Calculated properties

We ran strained cells' levels (r2SCAN, without spin-orbit coupling) on Ga2 Se5 in C2 (temperature: 900, bands: hse06, carriers: holes, doping: 19) and found that its holes' deformation potential is 0.8 eV.

When BeNbTe in Cmcm is calculated with PBEsol, the logarithmic mean energy of the phonons that couple is 15.1 meV, the London penetration depth without defects is 75 nm, the coherence length without defects is 24 nm, the spread of the superconducting gap over the Fermi surface is 51 % and the product of λ and the phonons' mean square energy is 548 meV².

We ran HSE06 on Mn3 Rb2 S4 in Ibam (temperature: 300) and found that its share of the heat-carrying phonons' scattering that is by four-phonon collisions at 300 K by the Boltzmann equation in HSE06 is 18.0 % and its free path beyond which half of the heat is carried at 300 K by the Boltzmann equation in HSE06 is 5.4 nm.

We ran r2SCAN with the gap of HSE06, with independent particles on Ga22 O5 Se23 in Cm (gap: HSE06, wavelength: 248, period: 100, width: 30, height: 150) and found that its film's refractive index n at 248 nm is 3.00 and its film's extinction coefficient k at 248 nm is 1.51.

We ran AMSET without the carriers' screening of phonons (r2SCAN's bands fitted to HSE06's, with spin-orbit coupling) on K1 Mg1 Sb1 in P4/nmm and found that its mobility of holes at 900 K by AMSET is 5 cm²/(V s), its peak power factor with holes at 900 K by AMSET is 6.5 μW/(cm K²), its Seebeck coefficient with 10¹⁹ holes per cm³ at 900 K by AMSET is 447 μV/K, its peak figure of merit with holes at 900 K for an assumed lattice is 0.42, its mobility of holes at 900 K by AMSET along the second-best axis is 8 cm²/(V s) and its rate at which polar phonons scatter holes in the pure crystal at 900 K is 358.3 per ps.

We ran r2SCAN on K3IrB in P4/nmm and found that its density is 2.57 g/cm³, its energy above competing phases is 33 meV/atom, its cohesive energy is 3.31 eV/atom and its states at Fermi level is 0.46 per eV per atom.

When CsAlTiSiO6 in I41/a (temperature: 300) is calculated with Boltzmann equation in PET-MAD, on a structure that the potential relaxed and DFT didn't, the share of the lattice thermal conductivity that is tunnelling between modes at 300 K by the Boltzmann equation in a learned potential is 73.23 %, the share of the heat-carrying phonons' scattering that is by four-phonon collisions at 300 K by the Boltzmann equation in a learned potential is 20.4 %, the free path beyond which half of the heat is carried at 300 K by the Boltzmann equation in a learned potential is 0.9 nm, the lattice thermal conductivity along a at 300 K by the Boltzmann equation in a learned potential is 1.09 W/(m K), the lattice thermal conductivity along b at 300 K by the Boltzmann equation in a learned potential is 1.09 W/(m K) and the lattice thermal conductivity along c at 300 K by the Boltzmann equation in a learned potential is 1.12 W/(m K).

When Au1 In7 Pt3 Sn1 in R3m is calculated with r2SCAN+rVV10, the ratio of the second-greatest to the greatest of the three principal plasma energies is 1, the share of sunlight that a flat surface absorbs is 27 %, the transmittance of daylight through a film 10 nm thick is 38 %, the plasmonic quality −ε1/ε2 at 633 nm is 0.91, the reflectance at 633 nm is 64 % and the contrast of the reflectance between polarisations at 633 nm is 1 points.

When Ge1 S1 Sb1 in P222$_{1}$ is calculated with r2SCAN+rVV10, the calculated band gap is 1.4 eV.

When Re4 Si2 Y1 in Cmmm is calculated with r2SCAN+rVV10, the volume is 16 Å³/atom.

When Bi2 Ga1 O5(111) surface in C2/c is calculated with r2SCAN (remark: perhaps lowered by a distortion), the surface energy is 0.5 J/m2.

When Ge1 Hf1 N4 Nb1 in C222$_{1}$ is calculated with r2SCAN, the net magnetic moment is 0.0 μB/atom.

We ran r2SCAN+rVV10 on Sc2 Sn1 Te1(10$\bar{1}$7) surface in R$\bar{3}$m and found that its surface energy is 0.9 J/m2.

We ran r2SCAN+rVV10 on LiGa2SnSb in R3m and found that its density is 5.30 g/cm³, its energy above competing phases is 52 meV/atom and its cohesive energy is 3.01 eV/atom.

We ran r2SCAN, harmonic on Hf2 O16 Ta2 Zn1 Zr3 in P1 (element: Zn) and found that its root-mean-square displacement of Zn along one axis at 298 K by r2SCAN is 0.088 Å.

When Cd3 Ge1 Hg1 Te6 in P$\bar{4}$2$_{1}$m is calculated with HSE06, the formation energy is -0.4 eV/atom.

We ran r2SCAN on Rh8Zn3Si5 in R3 and found that its net magnetic moment is 0.0 μB/atom.

When Na2NiHfO4 in P2/m is calculated with r2SCAN, the density is 6.39 g/cm³, the energy above competing phases is 41 meV/atom and the cohesive energy is 5.45 eV/atom.

We ran r2SCAN+rVV10 on tin disulfide in Fd$\bar{3}$m and found that its net magnetic moment is 0.0 μB/atom.

We ran Eliashberg theory (on r2SCAN's linear response, with PBEsol's spin-orbit correction) on B1 Lu1 in R$\bar{3}$m (spin-orbit: if heavy) and found that its superconducting temperature by isotropic Eliashberg theory is 0.4 K, its superconducting temperature by anisotropic Eliashberg theory in r2SCAN, with any correction for spin-orbit coupling is 0.7 K, its electron-phonon coupling λ is 0.41, its logarithmic mean energy of the phonons that couple in r2SCAN, with any correction for spin-orbit coupling is 22.5 meV, its Sommerfeld coefficient γ in r2SCAN, with any correction for spin-orbit coupling is 3.08 mJ/(mol K²) and its London penetration depth without defects in r2SCAN, with any correction for spin-orbit coupling is 58 nm.

When the (010) surface of Ag2AuGe in Pmm2 is calculated with r2SCAN, the surface energy is 0.7 J/m2.

We ran r2SCAN on Ag1 Gd1 O6 Ti2 in Cmc2$_{1}$ and found that its density is 6.54 g/cm³, its energy above competing phases is 47 meV/atom and its cohesive energy is 6.29 eV/atom.

We ran r2SCAN on B2 Ca1 Ga1 H1 O6 in Pna2$_{1}$ and found that its formation energy is -2.5 eV/atom.

We ran HSE06 on Al2 Ba3 O8 Th1 in Pc and found that its calculated band gap is 5.8 eV.

When F6 Sn1 Ti1($\bar{1}$12) surface in P1 is calculated with r2SCAN, the surface energy is 0.2 J/m2.

We ran HSE06, on the structure from r2SCAN, of the electrons alone, at long wavelengths on Gd1 N3 W1 in Pna2$_{1}$ and found that its refractive index is 3.195 and its birefringence is 0.244.

When Hg1 Se2 W1(0001) surface in P$\bar{6}$m2 is calculated with r2SCAN+rVV10, the surface energy is 0.2 J/m2.

We ran r2SCAN, harmonic on Ir2 Os2 Si1 Ti2 Zn1 in R$\bar{3}$m (element: Zn) and found that its lowest optical phonon at Γ (negative if imaginary) by r2SCAN is 117 cm⁻¹, its highest phonon at Γ without the LO shift by r2SCAN is 322 cm⁻¹, its lowest phonon among the waves that double the cell (negative if imaginary) by r2SCAN is 64 cm⁻¹, its most imaginary phonon (negative, or 0 if there is none) by r2SCAN is 0 cm⁻¹, its top of the phonon spectrum by r2SCAN is 404 cm⁻¹ and its mean phonon frequency by r2SCAN is 203 cm⁻¹.

We ran r2SCAN+rVV10 on Co1 Ge1 Te1(102) surface in Pbca (without spin polarization) and found that its surface energy is 1.3 J/m2.

When WMoO6 in P1 is calculated with r2SCAN+U, the volume is 13 Å³/atom.

We ran r2SCAN on B6 Sc2 W1(10$\bar{1}$1) surface in R$\bar{3}$m and found that its surface energy is 3.1 J/m2.

When antimony oxychloride in R$\bar{3}$ is calculated with r2SCAN+rVV10, the bulk modulus is 12 GPa.